Simulation summary

crystal & space group & case & method & margin for making hydrogen at pH 7 by DD-RSH-CAM [eV] & margin for making oxygen at pH 7 by DD-RSH-CAM [eV] & limiting margin for splitting neutral water by DD-RSH-CAM [eV] \\
\hline
Ga1 O3 Tl1(11$\bar{2}$0) & P6$_{3}$/mmc, #194 & against: water & band alignment in DD-RSH-CAM (as a correction to r2SCAN) & -0.79 & 2.17 & -0.79 \\
Na2 Se1(11$\bar{2}$2) & P6$_{3}$/mmc, #194 & against: water & band alignment in DD-RSH-CAM (as a correction to r2SCAN+rVV10) & 2.08 & 0.58 & 0.58 \\